[r²SCAN] Pb4MnSb6S14 [P21/c]: mean Bader basin volume (Pb) = 24.5 Å³, mean Bader basin volume (Mn) = 12.0 Å³, mean Bader basin volume (Sb) = 23.1 Å³, mean Bader basin volume (S) = 27.4 Å³
[r²SCAN] Ge2 Ni1 Sr2 [C2/m]: mean Bader basin volume (Sr) = 20.6 Å³, mean Bader basin volume (Ni) = 19.3 Å³, mean Bader basin volume (Ge) = 30.2 Å³
[r2SCAN+rVV10] Ag1 Fr2 Nb1 S4 [Fddd]: mean Bader basin volume (Fr) = 43.2 Å³, mean Bader basin volume (Ag) = 22.0 Å³, mean Bader basin volume (Nb) = 13.9 Å³, mean Bader basin volume (S) = 34.9 Å³
[r²SCAN] Al1 Ba1 Cu2 [P63/mmc]: mean Bader basin volume (Ba) = 30.9 Å³, mean Bader basin volume (Cu) = 22.5 Å³, mean Bader basin volume (Al) = 16.0 Å³
[r2SCAN+U] Br6 In1 K2 Np1 [P21/c]: mean Bader basin volume (K) = 23.4 Å³, mean Bader basin volume (In) = 32.0 Å³, mean Bader basin volume (Np) = 22.2 Å³, mean Bader basin volume (Br) = 44.7 Å³
[r²SCAN] SrMg2SnGe [I4mm]: mean Bader basin volume (Sr) = 21.6 Å³, mean Bader basin volume (Mg) = 7.8 Å³, mean Bader basin volume (Sn) = 48.1 Å³, mean Bader basin volume (Ge) = 43.4 Å³
[r²SCAN] B2 P1 Pt8 [C2/m]: mean Bader basin volume (Pt) = 16.8 Å³, mean Bader basin volume (B) = 5.7 Å³, mean Bader basin volume (P) = 10.8 Å³
[r²SCAN] Ti4IrGa [C2/m]: mean Bader basin volume (Ti) = 12.6 Å³, mean Bader basin volume (Ir) = 24.1 Å³, mean Bader basin volume (Ga) = 19.5 Å³
[r²SCAN] Co3 Fe1 Si4 Y2 [P-4m2]: mean Bader basin volume (Y) = 14.1 Å³, mean Bader basin volume (Fe) = 13.6 Å³, mean Bader basin volume (Co) = 14.0 Å³, mean Bader basin volume (Si) = 15.3 Å³
[r2SCAN+U] Ac1 Mo1 O4 [I41/a]: mean Bader basin volume (Ac) = 20.7 Å³, mean Bader basin volume (Mo) = 11.7 Å³, mean Bader basin volume (O) = 14.9 Å³
[r²SCAN] SrSc4Cu5 [P4/mmm]: mean Bader basin volume (Sr) = 19.5 Å³, mean Bader basin volume (Sc) = 11.8 Å³, mean Bader basin volume (Cu) = 23.5 Å³
[r2SCAN+rVV10] Ca11Sb10 [I4/mmm]: mean Bader basin volume (Ca) = 15.3 Å³, mean Bader basin volume (Sb) = 44.8 Å³
[r²SCAN] Ga6 In1 Zn1 [P4/mmm]: mean Bader basin volume (Zn) = 15.6 Å³, mean Bader basin volume (In) = 21.2 Å³, mean Bader basin volume (Ga) = 18.5 Å³
[r2SCAN+U] Ni3 O7 Zn1 [R-3]: mean Bader basin volume (Zn) = 10.4 Å³, mean Bader basin volume (Ni) = 6.6 Å³, mean Bader basin volume (O) = 11.4 Å³
[r2SCAN+rVV10] Ce2Sb [I4/mmm]: mean Bader basin volume (Ce) = 26.1 Å³, mean Bader basin volume (Sb) = 38.7 Å³
[r2SCAN+rVV10] Ac2 Br1 Rh1 [R-3m]: mean Bader basin volume (Ac) = 29.5 Å³, mean Bader basin volume (Rh) = 33.4 Å³, mean Bader basin volume (Br) = 38.7 Å³
[r²SCAN] MnV3S8 [P63mc]: mean Bader basin volume (Mn) = 9.3 Å³, mean Bader basin volume (V) = 8.8 Å³, mean Bader basin volume (S) = 22.8 Å³
[r²SCAN] ZnIn6Sn [C2/m]: mean Bader basin volume (Zn) = 19.9 Å³, mean Bader basin volume (In) = 25.7 Å³, mean Bader basin volume (Sn) = 29.9 Å³
[r2SCAN+rVV10] C15H13NO3 [P-1]: mean Bader basin volume (C) = 9.6 Å³, mean Bader basin volume (H) = 6.1 Å³, mean Bader basin volume (O) = 15.6 Å³, mean Bader basin volume (N) = 12.8 Å³
[r²SCAN] Ge7 Ru3 [Im-3m]: mean Bader basin volume (Ru) = 16.7 Å³, mean Bader basin volume (Ge) = 16.2 Å³
[r²SCAN] Bi1 F6 Rb2 Tl1 [P21/c]: mean Bader basin volume (Rb) = 27.3 Å³, mean Bader basin volume (Tl) = 30.6 Å³, mean Bader basin volume (Bi) = 17.7 Å³, mean Bader basin volume (F) = 18.5 Å³
[r²SCAN] Al4 La2 Pd3 Pt1 [P-4m2]: mean Bader basin volume (La) = 21.9 Å³, mean Bader basin volume (Pd) = 28.6 Å³, mean Bader basin volume (Pt) = 28.7 Å³, mean Bader basin volume (Al) = 9.6 Å³
[r2SCAN+rVV10] C7H5N4Tl [C2/c]: mean Bader basin volume (Tl) = 29.2 Å³, mean Bader basin volume (C) = 10.5 Å³, mean Bader basin volume (N) = 13.0 Å³, mean Bader basin volume (H) = 6.9 Å³
[r²SCAN] ordered Hf0.5Ti0.5Cu2Al [P4/mmm]: mean Bader basin volume (Hf) = 13.6 Å³, mean Bader basin volume (Ti) = 10.2 Å³, mean Bader basin volume (Cu) = 17.1 Å³, mean Bader basin volume (Al) = 9.8 Å³
[r²SCAN] Cr1 Mn1 Nb1 Ta1 [F-43m]: mean Bader basin volume (Ta) = 15.8 Å³, mean Bader basin volume (Nb) = 14.5 Å³, mean Bader basin volume (Cr) = 13.2 Å³, mean Bader basin volume (Mn) = 14.3 Å³
[r²SCAN] Hf2 K2 O5 [Pnna]: mean Bader basin volume (K) = 18.5 Å³, mean Bader basin volume (Hf) = 10.3 Å³, mean Bader basin volume (O) = 15.5 Å³
[r²SCAN] B2 Fe3 U1 [P6/mmm]: mean Bader basin volume (U) = 17.7 Å³, mean Bader basin volume (Fe) = 10.2 Å³, mean Bader basin volume (B) = 8.5 Å³
[r²SCAN] La3W2N6 [I4/mmm]: mean Bader basin volume (La) = 18.8 Å³, mean Bader basin volume (W) = 12.4 Å³, mean Bader basin volume (N) = 13.2 Å³
[r2SCAN+rVV10] antimony sulfide [R-3m]: mean Bader basin volume (Sb) = 20.4 Å³, mean Bader basin volume (S) = 27.0 Å³
[r2SCAN+rVV10] Bi3 Sb1 Sc4 [P2/c]: mean Bader basin volume (Sc) = 12.6 Å³, mean Bader basin volume (Bi) = 40.3 Å³, mean Bader basin volume (Sb) = 39.4 Å³
[r2SCAN+U] vanadium(III) fluoride [C2/c]: mean Bader basin volume (V) = 7.8 Å³, mean Bader basin volume (F) = 14.1 Å³
[r²SCAN] Al1 Cu4 Sc1 Zn2 [R-3m]: mean Bader basin volume (Sc) = 10.4 Å³, mean Bader basin volume (Cu) = 15.7 Å³, mean Bader basin volume (Zn) = 13.8 Å³, mean Bader basin volume (Al) = 8.1 Å³